Simulation summary

Q: What does r2SCAN+D4 give for BiI3 (C2/m)?
A: The mass density is 5.54 g/cm³ and the decomposition energy (negative if stable) is 34 meV per atom.
Experimentally, BiI3 (R-3) has a density of 5.778 g/cm³ (293 K).

Q: What does DFT (r2SCAN) give for Rb2Na4Zn2O5 (C2/m, no. 12)?
A: The mass density is 3.58 g/cm³, the decomposition energy (negative if stable) is 98 meV per atom and the energy of cohesion is 3.14 eV/atom.

Q: What does r2SCAN+U give for Ni2CrO3 (Immm, no. 71)?
A: The mass density is 6.29 g/cm³ and the decomposition energy (negative if stable) is 257 meV per atom.

Task: estimate the DFT (r2SCAN) result for CeCoPt4Si (P4/mmm).
Answer: mass density 14.71 g/cm³, energy of cohesion 5.86 eV/atom and density of states at the Fermi level 0.395 per eV per atom